HSE06 ΔSCF on r2SCAN+rVV10 geometries predicts that a C atom (in C10H24N3W; bonded to 3 H and N; one of 2 alike) of the adsorbed product of the step O-H* + W(NtBu)2(NMe2)2 → O-W(NtBu)2(NMe2)* + HNMe2 on silanol-terminated SiO<sub>2</sub> (α-cristobalite, (101) face) with 4.9 single ≡Si–OH sites per nm² (surface coverage 0.61 nm⁻²) (remark: its lab check passed, but had no case like this; the product may have lower forms) has a binding energy E<sub>b</sub> of the carbon 1s level with respect to the vacuum level of the surface without adsorbates (calibrated to one measured line) of 291.25 eV.